{"formula": "NaAu(SO4)2", "sg": "No. 14", "xc": "r2SCAN meta-GGA", "electron density of states mass [m_e]": 25, "effective density of conduction states at 300 K [per cm³]": 3.1e+21, "distance to the next conduction band [eV]": 0.00, "hole mass [m_e]": 6.4, "hole density of states mass [m_e]": 5.7, "effective density of valence states at 300 K [per cm³]": 3.4e+20}
{"formula": "FrK4F5", "sg": "No. 12", "xc": "r2SCAN meta-GGA", "field gradient Vzz (Fr) [×10²¹ V/m²]": 15.8, "field gradient's asymmetry (Fr)": 0.78}
{"formula": "La2CoCuAg", "sg": "P21/m", "xc": "r2SCAN meta-GGA", "nearest neighbours (Co–Co) [Å]": 2.29, "nearest neighbours (Co–Cu) [Å]": 2.54, "nearest neighbours (Cu–Ag) [Å]": 2.66, "nearest neighbours (La–Co) [Å]": 2.86, "nearest neighbours (La–Cu) [Å]": 2.99}
{"formula": "RhPd14Sn", "sg": "Amm2", "xc": "r2SCAN meta-GGA", "states at Fermi level with spin-orbit coupling [per eV per atom]": 1.23}
{"formula": "TaFeCoZn", "sg": "No. 216", "xc": "r2SCAN meta-GGA", "shear modulus [GPa]": 94.3, "Young's modulus [GPa]": 238, "Poisson ratio": 0.26, "density [g/cm³]": 11.5, "hydrostatic bulk modulus [GPa]": 168, "universal anisotropy index": 0.60}
{"formula": "ScVTe2O8", "sg": "No. 14", "xc": "r2SCAN+rVV10", "field gradient Vzz (Sc) [×10²¹ V/m²]": -1.77, "field gradient's asymmetry (Sc)": 0.41, "quadrupole coupling size (Sc) [MHz]": 9.40, "highest NQR line (Sc) [MHz]": 1.98, "field gradient Vzz (V) [×10²¹ V/m²]": 2.89, "field gradient's asymmetry (V)": 0.82}
{"formula": "Y2TiNi3Ge4", "sg": "No. 115", "xc": "r2SCAN meta-GGA", "volume [Å³ per atom]": 17}
{"formula": "Ta2Ru3In", "sg": "P4/mmm", "xc": "r2SCAN meta-GGA", "colour CIELAB (L*)": 77, "colour CIELAB (a*)": -1, "colour CIELAB (b*)": -1, "colour CIELAB (C*)": 2}
{"formula": "CoRhAl2", "sg": "No. 225", "xc": "r2SCAN meta-GGA", "formation energy [eV per atom]": -0.8}
{"formula": "Hf4SiN3", "sg": "P63/mmc", "xc": "r2SCAN meta-GGA", "unscreened plasma energy of free electrons [eV]": 4.78, "least unscreened plasma energy over polarisations [eV]": 4.57, "lowest plasmon [eV]": 18.74, "plasmonic quality −ε1/ε2 at 633 nm": 0.44, "sunlight absorbed by an opaque piece [%]": 32, "daylight through a 10 nm film [%]": 20}
{"formula": "KGe3SbO9", "sg": "No. 188", "xc": "r2SCAN meta-GGA", "field gradient Vzz (K) [×10²¹ V/m²]": 2.05, "field gradient's asymmetry (K)": 0.00, "quadrupole coupling size (K) [MHz]": 2.99, "highest NQR line (K) [MHz]": 1.50, "field gradient Vzz (Ge) [×10²¹ V/m²]": 5.11, "field gradient's asymmetry (Ge)": 0.21}
{"formula": "dichloroquinacridone", "sg": "No. 2", "xc": "r2SCAN+rVV10", "distance to the next valence band [eV]": 0.49}
{"formula": "rubidium carbonate", "sg": "No. 14", "xc": "r2SCAN meta-GGA", "nearest neighbours (C–O) [Å]": 1.29, "nearest neighbours (Rb–O) [Å]": 2.78}
{"formula": "RbFeS2", "sg": "C2/c", "xc": "r2SCAN+rVV10", "formation energy [eV per atom]": -1.1}
{"formula": "TmMgGa", "sg": "No. 189", "xc": "r2SCAN meta-GGA", "permittivity at 633 nm (ε1)": -2.7, "permittivity at 633 nm (ε2)": 31}
{"formula": "LaTiVO6", "sg": "No. 143", "xc": "r2SCAN shifted to the HSE06 gap", "refractive index at 589 nm (across c)": 2.37, "refractive index at 589 nm (along c)": 2.15}
{"formula": "Bi2CoFeO6", "sg": "No. 99", "xc": "r2SCAN+U", "electron effective mass [electron masses]": 2.60}
{"formula": "C8H16N2O6Zn", "sg": "P21/c", "xc": "r2SCAN+rVV10", "quadrupole coupling size (Zn) [MHz]": 14.7, "highest NQR line (Zn) [MHz]": 4.03}
{"formula": "C22H10O4", "sg": "P-1", "xc": "r2SCAN meta-GGA", "r2SCAN gap without the coupling [eV]": 1.91}
{"formula": "Sr2Mg3ZnGe4", "sg": "No. 115", "xc": "r2SCAN meta-GGA", "interband ε2 (0.5 eV)": 20, "interband ε2 (0.75 eV)": 9.4, "interband ε2 (1 eV)": 5.5, "interband ε2 (1.25 eV)": 4.8, "interband ε2 (1.5 eV)": 5.5, "interband ε2 (2 eV)": 12}
{"formula": "CaRhTeO6", "sg": "No. 149", "xc": "r2SCAN meta-GGA", "volume [Å³ per atom]": 13}
{"formula": "Sr2YCu3O7", "sg": "No. 47", "xc": "r2SCAN meta-GGA", "remark": "metallic, and in good metals electrons carry most of the heat", "bulk over shear modulus": 2.26, "longitudinal sound speed [km/s]": 6.18, "transverse sound speed [km/s]": 3.26, "mean sound speed [km/s]": 3.64, "Debye temperature [K]": 468, "minimum lattice thermal conductivity [W/(m K)]": 1.3}
{"formula": "Y5In4", "sg": "No. 193", "xc": "r2SCAN meta-GGA", "bulk modulus [GPa]": 59}
{"formula": "Ni(H2PO4)2·2H2O", "sg": "P21/c", "xc": "HSE06 hybrid DFT", "calculated band gap [eV]": 6.0}